{"formula": "InTaS2", "sg": "P63/mmc", "xc": "WC", "density of states within about 0.2 eV of the Fermi level [states/eV per atom]": 0.375}
{"formula": "Ti4ZrN5", "sg": "R-3m", "case": "+1.6% (0001) biaxial strain", "xc": "MACE-MPA-0 (machine-learned potential)", "volume [Å³ per atom]": 10}